Calculated properties

Within r²SCAN and r²SCAN+rVV10, F8 O5 Sb6 [#1] (remark: signs depend on the cell's orientation) is found to have a linear electrooptic coefficient r51 (ionic term) of -9.68 pm/V, a linear electrooptic coefficient r33 (ionic term) of -5.18 pm/V, a linear electrooptic coefficient r11 (ionic term) of -5.04 pm/V, a linear electrooptic coefficient r42 (ionic term) of -2.05 pm/V, a linear electrooptic coefficient r61 (ionic term) of -2.55 pm/V and a linear electrooptic coefficient r23 (ionic term) of -1.81 pm/V.